a single Sb adatom at a close-packed step of W(110) was studied in transition-state theory on r2SCAN+rVV10 (remark: this method missed its lab check on barriers; the slab's magnetism may be an artefact), where its rate per path of descending the step by a hop (25 °C) equals 0.027 s⁻¹, its rate per path of descending the step by a hop (100 °C) equals 16 s⁻¹, its rate per path of descending the step by a hop (250 °C) equals 24000 s⁻¹ and its rate per path of descending the step by a hop (400 °C) equals 1.3e+06 s⁻¹.
a single Ta adatom at a B step (with a triangular microfacet) of Ru(0001) was studied in transition-state theory on r2SCAN+rVV10 with PBEsol's prefactor (remark: this method missed its lab check on barriers; the program warned about an electronic state; the slab's magnetism may be an artefact; the prefactor is assumed, and may be tenfold off), where its rate per path of descending the step by a hop (25 °C) equals 10000 s⁻¹, its rate per path of descending the step by a hop (100 °C) equals 480000 s⁻¹, its rate per path of descending the step by a hop (250 °C) equals 3.9e+07 s⁻¹ and its rate per path of descending the step by a hop (400 °C) equals 4.4e+08 s⁻¹.
a single Bi adatom at a B step (with a triangular microfacet) of Pt(111) was studied in transition-state theory on RPBE with PBEsol's prefactor (remark: the same calculation in r2SCAN+rVV10 missed its lab check on barriers; the program warned about an electronic state), where its rate per path of descending the step by a hop (25 °C) equals 1900 s⁻¹, its rate per path of descending the step by a hop (100 °C) equals 110000 s⁻¹, its rate per path of descending the step by a hop (250 °C) equals 1.3e+07 s⁻¹ and its rate per path of descending the step by a hop (400 °C) equals 1.7e+08 s⁻¹.
a single W adatom at a triangular-microfacet step edge (B step) on the (0001) face of Os was studied in transition-state theory on PBEsol with r2SCAN+rVV10's prefactor (remark: the same calculation in r2SCAN+rVV10 missed its lab check on barriers), where its rate per path of descending the step by a hop (25 °C) equals 4.3e-06 s⁻¹, its rate per path of descending the step by a hop (100 °C) equals 0.016 s⁻¹, its rate per path of descending the step by a hop (250 °C) equals 200 s⁻¹ and its rate per path of descending the step by a hop (400 °C) equals 36000 s⁻¹.
a single Cr adatom at a close-packed step of Rh(100) was studied in transition-state theory on RPBE with PBEsol's prefactor (remark: the same calculation in r2SCAN+rVV10 missed its lab check on barriers; functionals disagree on its spin), where its rate per path of descending the step by a hop (25 °C) equals 0.00041 s⁻¹, its rate per path of descending the step by a hop (100 °C) equals 0.68 s⁻¹, its rate per path of descending the step by a hop (250 °C) equals 3200 s⁻¹ and its rate per path of descending the step by a hop (400 °C) equals 350000 s⁻¹.
Within transition-state theory on RPBE, a single Al adatom at a close-packed step of fcc Co(100) (remark: the same calculation in r2SCAN+rVV10 missed its lab check on barriers) is found to have a rate per path of descending the step by a hop (25 °C) of 3.6 s⁻¹, a rate per path of descending the step by a hop (100 °C) of 1000 s⁻¹, a rate per path of descending the step by a hop (250 °C) of 640000 s⁻¹ and a rate per path of descending the step by a hop (400 °C) of 2.3e+07 s⁻¹.
Within transition-state theory on PBEsol, a single Ni adatom at a close-packed step of Ta(110) (remark: the same calculation in r2SCAN+rVV10 missed its lab check on barriers) is found to have a rate per path of descending the step by a hop (25 °C) of 2.2e-08 s⁻¹, a rate per path of descending the step by a hop (100 °C) of 0.00022 s⁻¹, a rate per path of descending the step by a hop (250 °C) of 8.4 s⁻¹ and a rate per path of descending the step by a hop (400 °C) of 2900 s⁻¹.
a single Cr adatom at a B step (with a triangular microfacet) of Au(111) was studied in transition-state theory on PBEsol with r2SCAN+rVV10's prefactor (remark: the same calculation in r2SCAN+rVV10 missed its lab check on barriers), where its rate per path of descending the step by a hop (25 °C) equals 99000 s⁻¹, its rate per path of descending the step by a hop (100 °C) equals 3e+06 s⁻¹, its rate per path of descending the step by a hop (250 °C) equals 1.5e+08 s⁻¹ and its rate per path of descending the step by a hop (400 °C) equals 1.3e+09 s⁻¹.
Within transition-state theory on r2SCAN+rVV10, a single Zn adatom at a close-packed step of Ag(100) (remark: this method missed its lab check on barriers; a lower route may have been missed) is found to have a rate per path of descending the step by a hop (25 °C) of 75000 s⁻¹, a rate per path of descending the step by a hop (100 °C) of 2.8e+06 s⁻¹, a rate per path of descending the step by a hop (250 °C) of 1.8e+08 s⁻¹ and a rate per path of descending the step by a hop (400 °C) of 1.8e+09 s⁻¹.
Within transition-state theory on r2SCAN+rVV10, a single Sb adatom at a type-A step edge (square microfacet) of Zn(0001) (remark: this method missed its lab check on barriers; only a scale, as the barrier is under 3 kT) is found to have a rate per path of descending the step by a hop (100 °C) of 1.4e+11 s⁻¹, a rate per path of descending the step by a hop (250 °C) of 3.1e+11 s⁻¹ and a rate per path of descending the step by a hop (400 °C) of 4.8e+11 s⁻¹.
a single Au adatom at a triangular-microfacet step edge (B step) on the (111) face of Pd was studied in transition-state theory on PBEsol (remark: the same calculation in r2SCAN+rVV10 missed its lab check on barriers; the program warned about an electronic state), where its rate per path of descending the step by a hop (25 °C) equals 2100 s⁻¹, its rate per path of descending the step by a hop (100 °C) equals 130000 s⁻¹, its rate per path of descending the step by a hop (250 °C) equals 1.3e+07 s⁻¹ and its rate per path of descending the step by a hop (400 °C) equals 1.8e+08 s⁻¹.
a single Zr adatom at a close-packed step of Ir(100) was studied in transition-state theory on r2SCAN+rVV10 (remark: this method missed its lab check on barriers), where its rate per path of descending the step by a hop (25 °C) equals 1.5e-18 s⁻¹, its rate per path of descending the step by a hop (100 °C) equals 1.8e-12 s⁻¹, its rate per path of descending the step by a hop (250 °C) equals 1.5e-05 s⁻¹ and its rate per path of descending the step by a hop (400 °C) equals 0.10 s⁻¹.
Within transition-state theory on r2SCAN+rVV10 with PBEsol's prefactor, a single Sn adatom at a close-packed step of Nb(110) (remark: this method missed its lab check on barriers; the program warned about an electronic state; the slab's magnetism may be an artefact) is found to have a rate per path of descending the step by a hop (25 °C) of 6.7e-05 s⁻¹, a rate per path of descending the step by a hop (100 °C) of 0.14 s⁻¹, a rate per path of descending the step by a hop (250 °C) of 820 s⁻¹ and a rate per path of descending the step by a hop (400 °C) of 100000 s⁻¹.